Simulation summary

Q: What does r²SCAN with HSE06 band edges give for Li on Ca's site in Sr5CaAl2O8F2 in Fmm2 (remark: further charges may be stable)?
A: The no. of unpaired electrons for defect charge 0 is 1 and the no. of unpaired electrons for defect charge -1 is 0.00.

Task: estimate the r²SCAN with HSE06 band edges result for yttrium-site zirconium (ZrY) in Y4N2S3 in #58 (Wyckoff position 4g (0.21, 0.44, 0)) (remark: further charges may be stable).
Answer: no. of unpaired electrons for defect charge +1 0.00 and no. of unpaired electrons for defect charge 0 1